First-principles data

| Crystal | Case | Theory | Remark | Result |
|---|---|---|---|---|
| α-cristobalite SiO₂(101) slab bearing 4.9 single silanols (≡Si-OH) per square nanometer of surface | band of the O-H stretch of weakly hydrogen-bonded OH bonded to Si (one mode per cell) at the reacting site before the step O-MoCl4* + H2O → O-MoCl3(OH)* + HCl (earlier: MoCl5 binds at O-H and loses Cl as HCl), lateral cell size 1.6 nm² | r2SCAN+rVV10 | - | mean length of the stretching bonds 0.969 Å; Cartesian force constant between the bond's two atoms (along the bond) 47.0 eV/Å²; hydrogen-bond length from H to O 2.28 Å |
| amorphous InGaZnO₄ with a surface OH density of 6.9 nm⁻² | band of the antisymmetric W-F stretch of F bonded to W (mixed with the Ga-O stretch of OH bonded to Ga and In; 2 modes per cell) at the reacting site after the step O-H* + O-WF5* → (O)2WF4* + HF (earlier: WF6 binds at O-H and loses F as HF), lateral cell size 1.2 nm² | DFT-PBEsol | one small patch, and a learned potential made the glass; the product may have lower forms | mean length of the stretching bonds 1.924 Å |
| bare Ru(0001) | band of the Si-C stretch of CH3 bonded to Si (mixed with the rock of CH3 bonded to Si; the higher in wavenumber of 2 such; one mode per cell) at the reacting site after the step SiMe3* → SiMe2* + Me* (earlier: SiMe3(NMe2) dissociates at its bond to NMe2), 1.0 nm² cell | DFT-PBEsol | the product may have lower forms | mean length of the stretching bonds 1.896 Å |
| β-Si₃N₄(0001) with NH₂ and NH coverages of 6.0 and 6.0 nm⁻² | band of the antisymmetric Si-N stretch of N bonded to Hf and two Si (one mode per cell) at the reacting site before the step N-H* + N-Hf(NH2)3* → (N)2Hf(NH2)2* + NH3 (earlier: HfCl4 binds at N-H and loses Cl as HCl, then NH3 replaces the grafted group's Cl with NH2, releasing HCl (three times)), lateral cell size 1.5 nm² | DFT-PBEsol | - | mean length of the stretching bonds 1.704 Å |